Calculated properties

Task: estimate the PBEsol+DMFT result for a (101̄1)-oriented surface of rhombohedral Mo₂O₃ (R3̄c, No. 167) (9.7 Å film).
Answer: calculated VBM–CBM gap 0.00 eV

Q: What does r2SCAN give for the neutral point defect V_Ag (site 2 of 4) in tetragonal AgAl (I4mm, No. 107) (24-atom cell)?
A: The average outward movement of the atoms coordinating the defect site is -0.043 Å and the largest displacement of a host atom is 0.107 Å.

Task: estimate the rVV10 result for a 2D sheet of rhombohedral SbSe₂ (R3̄m, No. 166) (2 layers) (remark: doubtful: the result may have an error that comes from the set-up or the analysis).
Answer: WF 5.64 eV

Q: What does PBEsol give for the (100) surface of ScGeO (P4/nmm) (9.2 Å film)?
A: The E_surf is 1.11 J/m^2.

Task: estimate the M11 result for the point defect Mg_Zn in orthorhombic ordered Cd₀.₇₅Zn₀.₂₅Se (Pmm2, No. 25) (1 in 4).
Answer: calculated widest DOS gap near the Fermi level EF 6.242 eV and calculated gap between the highest occupied and lowest unoccupied levels 6.242 eV

Q: What does r2SCAN give for monoclinic ordered CuSn₀.₇₅Si₀.₂₅P₂ (C2, No. 5)?
A: The average DOS within approximately ±0.4 eV of the Fermi level is 0.443 states/eV per atom.

Q: What does HSEsol give for a (001)-oriented surface of monoclinic CrPd₃Au (C2/c, No. 15) (9.0 Å film) (remark: not the ground state)?
A: The average DOS within approximately ±0.2 eV of the Fermi level is 0.262 states/eV per atom, the spin polarization ratio near the Fermi energy is 22.97 % and the maximum atom-resolved spin moment is 3.856 Bohr magnetons.

Task: estimate the AM05 result for a (010)-oriented surface of orthorhombic SrPtZn (Pnma, No. 62) (8.9 Å film) (remark: doubtful).
Answer: average DOS within approximately ±0.2 eV of the Fermi level 0.387 states/eV per atom

Task: estimate the WC result for the neutral point defect Sc_Sn in tetragonal MgSc₂Sn₂ (P4/mbm, No. 127) (30-atom cell, from the pure elements) (remark: doubtful: it includes the strain energy of another functional's geometry).
Answer: defect formation enthalpy ΔHf 2.29 eV

Q: What does MACE-MPA-0 (machine-learned potential) give for Zr substituting for Nb (12-fold site) in Nb5Se4 (I4/m) (1 in 15)?
A: The ΔE_sub is -0.44 eV.

Q: What does LAK give for Ba2Ta15O32 (R-3) (remark: doubtful: it includes the strain energy of another functional's geometry)?
A: The formation enthalpy is -3.11 eV per atom.

Q: What does r²SCAN+D3(BJ) give for Cl substituting for I in ZrIBr2 (Amm2) (1 in 8)?
A: The ΔE_sub is -0.93 eV.

Task: estimate the r2SCAN result for tetragonal Zr₄ZnGa (P4/mcc, No. 124).
Answer: lattice parameter along the a axis 6.823 Å and c lattice constant 5.213 Å

Q: What does PBEsol give for Co4NiAl5 (P4/mmm)?
A: The average DOS within approximately ±0.2 eV of the Fermi level is 0.515 states/eV per atom, the G_Hill is 97.10 GPa, the E_Hill is 248.7 GPa, the elastic constant C11 is 294.7 GPa, the elastic constant C12 is 116.2 GPa and the elastic constant C13 is 164.3 GPa.

Task: estimate the HSE06 result for a (112̄0)-oriented surface of trigonal ordered Rb₀.₅K₂.₅P (P3m1, No. 156) (8.5 Å film).
Answer: calculated VBM–CBM gap 0.25 eV

Task: estimate the HSE06 result for the point defect Cl_Br (site 1 of 2) in monoclinic ordered LiBr₀.₅I₀.₅ (Cm, No. 8) (1 in 12).
Answer: lattice parameter along the a axis 14.32 Å, b-axis lattice constant 4.338 Å, c lattice constant 7.483 Å, mean distance between the dopant and its 4 nearest neighbours 2.423 Å and per-atom volume change ΔV/V0 -0.783 %

Task: estimate the r2SCAN result for a neutral F vacancy in Ca5NbN4F2 (Amm2) (36-atom cell).
Answer: average DOS within approximately ±0.4 eV of the Fermi level 0.096 states/eV per atom

Task: estimate the HSE06 result for orthorhombic BaSnZnSb₂ (Cmc2₁, No. 36).
Answer: average DOS within approximately ±0.4 eV of the Fermi level 0.088 states/eV per atom

Q: What does HSE06 give for monoclinic ZrVMo₂N₄ (P2/m, No. 10)?
A: The average DOS within approximately ±0.4 eV of the Fermi level is 0.344 states/eV per atom.

Q: What does r2SCAN give for monoclinic Cd₃Zn₃Te₂S₂Se₂ (Cm, No. 8)?
A: The harmonic mean of the directional hole effective masses is 0.285 m0 and the energy relative to the composition-weighted average of Cd₃Zn₃S₄Se₂ and Cd₃Zn₃Te₄Se₂ in their Cm forms is 21.41 meV per atom.

Task: estimate the vdW-DF result for the neutral point defect W_Mo in hexagonal W₂MoN₃ (P6̄m2, No. 187) (24-atom cell, from the pure elements) (remark: doubtful: it includes the strain energy of another functional's geometry).
Answer: defect formation enthalpy ΔHf 0.59 eV

Task: estimate the r2SCAN result for the neutral point defect I_Cu in tetragonal Cu₂ZnI₄ (I4̄2m, No. 121) (35-atom cell, from the pure elements).
Answer: defect formation enthalpy ΔHf 1.35 eV

Q: What does r2SCAN give for the point defect Ge_Si in monoclinic Pt₂ZnSi₂ (C2/m, No. 12) (12.5% Ge)?
A: The average DOS within approximately ±0.4 eV of the Fermi level is 0.259 states/eV per atom.

Q: What does r²SCAN+D3(BJ) give for a 2D sheet of rhombohedral Bi₂Te₃ (R3m, No. 160) (3 layers)?
A: The cleavage energy Ecl is 0.32 J/m^2.